formula	space group	case	method	remark	result
m-ZrO2	-	Nb–vacancy complex (NbZr–VO), charge -2, spin 1/2, on the O site with 4 Zr at a mean 2.21 Å, about C1 symmetry, nucleus: O with 2 Zr at 2.02 to 2.04 Å and 1 Nb at 2.07 Å, 2.07 Å from the atom with the most spin	HSE06	-	a_iso(¹⁷O) -1.78 MHz; axial component of the ¹⁷O hyperfine tensor, (A∥ − A_iso)/2 -5.11 MHz; local spin population from Voronoi analysis 0.042 electrons; net p-electron spin within the atom's projector augmented-wave sphere 0.012 electrons
monoclinic HfO2	P21/c	Zr on Hf's site next to interstitial O, charge +1, spin 1/2, about C1 symmetry, nucleus: O with 1 O at 1.37 Å, 1 Zr at 2.18 Å and 2 Hf at 2.58 to 2.78 Å, part of the defect and with the most spin	r2SCAN on HSE06 geometries	this charge is never the stable one; in a test radical the isotropic part was over 25% off the all-electron value	a_iso(¹⁷O) -66.7 MHz; axial component of the ¹⁷O hyperfine tensor, (A∥ − A_iso)/2 -93.4 MHz
α-Al2O3	R-3c	Na on Al's site, charge +1, spin 3/2, about C3 symmetry, nucleus: O with 3 Al at 1.86 to 1.96 Å and 1 Na at 2.12 Å, with the most spin, mean of 3 alike	r2SCAN on HSE06 geometries	the ground state is unsure; in a test radical the isotropic part was over 25% off the all-electron value	a_iso(¹⁷O) -26.1 MHz; axial component of the ¹⁷O hyperfine tensor, (A∥ − A_iso)/2 -30.4 MHz
low quartz (SiO2)	-	C–Zr complex (CSi–ZrSi), charge -1, spin 1/2, about C1 symmetry, nucleus: O with 2 Si at 1.60 Å, 2.72 Å from the atom with the most spin	PBEsol on HSE06 geometries	a lower, rearranged state exists	a_iso(¹⁷O) -9.15 MHz; axial component of the ¹⁷O hyperfine tensor, (A∥ − A_iso)/2 -2.36 MHz; quadrupolar coupling constant χ of oxygen-17 -5.04 MHz; local spin population from Voronoi analysis 0.025 electrons
MgO	Fm-3m	Au-for-Mg substitution (AuMg), charge +1, spin 1, about Oh symmetry, nucleus: O with 5 Mg at 2.09 to 2.14 Å and 1 Au at 2.17 Å, 2.17 Å from the atom with the most spin, mean of 6 alike	r2SCAN on HSE06 geometries	in a test radical the isotropic part was over 25% off the all-electron value	a_iso(¹⁷O) -37.7 MHz; axial component of the ¹⁷O hyperfine tensor, (A∥ − A_iso)/2 -14.9 MHz
alpha-quartz GeO2	P3121	Y–vacancy complex (YGe–VO), charge 0, spin 1/2, about C1 symmetry, nucleus: O with 2 Ge at 1.72 to 1.76 Å, 5.28 Å from the atom with the most spin	DD-PBE0 on HSE06 geometries	this charge is never the stable one	a_iso(¹⁷O) -2.34 MHz; axial component of the ¹⁷O hyperfine tensor, (A∥ − A_iso)/2 -0.85 MHz; quadrupolar coupling constant χ of oxygen-17 -7.85 MHz; local spin population from Voronoi analysis 0.004 electrons
HfZrO4	Pc	Al on Zr's site next to La on Hf's site, polar orthorhombic phase, Hf and Zr in alternate (001) planes, charge -1, spin 1/2, about C1 symmetry, nucleus: O with 2 Hf at 2.04 to 2.14 Å and 1 Zr at 2.16 Å, 4.6 Å from the atom with the most spin	DD-PBE0 on HSE06 geometries	this charge is never the stable one	a_iso(¹⁷O) -4.48 MHz; axial component of the ¹⁷O hyperfine tensor, (A∥ − A_iso)/2 -4.98 MHz; quadrupolar coupling constant χ of oxygen-17 1.52 MHz; local spin population from Voronoi analysis 0.028 electrons
cubic Y2O3	Ia-3	Ca on Y's site next to Zr on Y's site, charge +1, spin 1/2, on the Y site with 6 O at a mean 2.28 Å and the Y site with 6 O at a mean 2.28 Å, about C1 symmetry, nucleus: O with 4 Y at 2.22 to 2.37 Å, 2.98 Å from the atom with the most spin	DD-PBE0 on HSE06 geometries	-	a_iso(¹⁷O) -6.99 MHz; axial component of the ¹⁷O hyperfine tensor, (A∥ − A_iso)/2 -6.98 MHz; quadrupolar coupling constant χ of oxygen-17 1.03 MHz; local spin population from Voronoi analysis 0.038 electrons
Si2N2O	Cmc21	Al on Si's site next to O on N's site, charge -1, spin 1/2, about C1 symmetry, nucleus: O with 2 Si at 1.62 to 1.63 Å, 3.54 Å from the atom with the most spin	DD-PBE0 on HSE06 geometries	this charge is never the stable one	a_iso(¹⁷O) -7.11 MHz; axial component of the ¹⁷O hyperfine tensor, (A∥ − A_iso)/2 -1.38 MHz; quadrupolar coupling constant χ of oxygen-17 -5.49 MHz; local spin population from Voronoi analysis 0.037 electrons
bixbyite In2O3	Ia-3	Ir-for-In substitution (IrIn), charge +2, spin 1, on the In site with 6 O at a mean 2.18 Å, about Ci symmetry, nucleus: O with 1 Ir at 2.01 Å and 3 In at 2.23 to 2.28 Å, 2.01 Å from the atom with the most spin, mean of 2 alike	PBEsol on HSE06 geometries	-	a_iso(¹⁷O) -0.78 MHz; axial component of the ¹⁷O hyperfine tensor, (A∥ − A_iso)/2 -3.59 MHz; quadrupolar coupling constant χ of oxygen-17 -4.53 MHz; local spin population from Voronoi analysis 0.045 electrons
β-Ga2O3	-	In–Mg complex (InGa–MgGa), charge +1, spin 1, on the Ga site with 6 O at a mean 2.00 Å and the Ga site with 6 O at a mean 2.00 Å, about C1 symmetry, nucleus: O with 2 Ga at 1.92 to 2.12 Å and 1 Mg at 2.15 Å, with the most spin	DD-PBE0 on HSE06 geometries	-	a_iso(¹⁷O) -26.8 MHz; axial component of the ¹⁷O hyperfine tensor, (A∥ − A_iso)/2 -65.7 MHz; quadrupolar coupling constant χ of oxygen-17 -14.4 MHz; local spin population from Voronoi analysis 0.893 electrons